Simulation summary

## monoclinic BaCs2O8Te2 (11-1) surface (Cm)
DFT (r2SCAN) results
specific surface energy: 0.3 J m⁻²

## orthorhombic Au7BiCr (Pmmn)
DFT (r2SCAN) results
net spin moment: 0.0 μB/atom

## monoclinic O6SiSnZr (P2/c)
DFT (r2SCAN) results
calculated direct band gap: 2.88 eV

## monoclinic Li2Mn3O10Si3 (11-1) surface (C2/c)
DFT (r2SCAN) results
remark: may be polar
specific surface energy: 1.0 J m⁻²

## monoclinic HfNiSe4 (P2/m)
r²SCAN+rVV10 results
ρ_calc: 7.01 g/cm^3
E_coh per atom: 4.54 eV per atom
DOS at the Fermi level: 0.314 per eV per atom

## monoclinic AlCu2O4Sc (C2/m)
DFT (r2SCAN) results
ρ_calc: 4.82 g/cm^3
decomposition energy ΔEd (compound minus competing phases): 61 meV/atom
E_coh per atom: 5.73 eV per atom

## Ca6Ti5VN12 (Pmm2)
DFT (r2SCAN) results
bulk modulus: 131 GPa

## orthorhombic Lu2O6Ru (Pbca)
DFT (r2SCAN) results
calculated energy gap: 1.1 eV

## Bi2NiSiS6 (P-1)
r²SCAN+rVV10 results
site magnetic moment (max.): 1.40 Bohr magnetons
net magnetization: 0.00 T
energy advantage of parallel spin alignment over the best alternative arrangement: -34 meV per magnetic atom

## tetragonal Fe16Sc6Si7 (I4/mmm)
DFT (r2SCAN) results
ρ_calc: 5.71 g/cm^3
decomposition energy ΔEd (compound minus competing phases): 54 meV/atom
E_coh per atom: 4.89 eV per atom
DOS at the Fermi level: 0.74 per eV per atom

## SrBi2SiO6 (Cmc21)
DFT (r2SCAN) results
mean atomic volume: 15 Å³/atom

## rhombohedral As2CdPb2 (R-3m)
r²SCAN+rVV10 results
ρ_calc: 8.38 g/cm^3
decomposition energy ΔEd (compound minus competing phases): 5 meV/atom
E_coh per atom: 2.86 eV per atom
DOS at the Fermi level: 0.07 per eV per atom